We ran r2SCAN on SnV4S8 (space group F-43m) and found that its shear modulus is 38.6 GPa, its Young's modulus is 95.3 GPa, its Poisson ratio is 0.24, its density is 3.86 g/cm³, its hydrostatic bulk modulus is 60.1 GPa and its universal anisotropy index is 0.25. We ran r2SCAN on SrAlSi (space group P-6m2) and found that its elastic constant (C11) is 141 GPa, its elastic constant (C12) is 45.6 GPa, its elastic constant (C13) is 22.4 GPa, its elastic constant (C33) is 73.6 GPa and its elastic constant (C44) is 40.0 GPa.